First-principles data

bare (111)-oriented copper surface, surface Cu atom (bonded to 9 Cu, and to Zn of the adsorbate; level with the adsorbate-free surface's top heavy atom; one of 3 alike) beside intact adsorbed ZnCl2, surface concentration Γ = 1.14 nm⁻² by r²SCAN+rVV10 (remark: at best metastable, as a reacted form is lower) => shortest Cu-Cu bond distance 2.47 angstrom, longest Cu-Cu bond distance 2.57 angstrom, surface–adsorbate Cu–Zn bond length 2.48 angstrom